Computed values

[r2SCAN on HSE06 geometries] ZB GaAs, point defect Tiᵢ, charge +2, spin 1, about C3v symmetry, nucleus: As with 4 Ga at 2.49 to 2.56 Å and 1 Ti at 2.80 Å, 2.8 Å from the atom with the most spin, mean of 3 alike (remark: the isotropic part lacks core polarization; in a test radical the isotropic part was over 25% off the all-electron value): ⁷⁵As isotropic hyperfine coupling constant a_iso = -3.08 MHz, b(⁷⁵As) (anisotropic hf term, A∥ = a + 2b) = 4.16 MHz